Simulation summary

With optB86b-vdW on r2SCAN geometries, we obtain for Ni dissolved in hexagonal pentatitanium trisilicide (Ti5Si3) (P63/mcm, #193) (Δμi ≤ 0 and vacancy E_f ≥ 0 as the only bounds on the rich limits, no limits from other compounds) (remark: the same calculation in r2SCAN missed its lab check; a lower electronic state may exist; this route is in doubt) an equilibrium activation energy of diffusion by Ti vacancies, from its most stable site (Ti-rich) of 6.52 eV and an equilibrium activation energy of diffusion by Ti vacancies, from its most stable site (Si-rich) of 3.92 eV.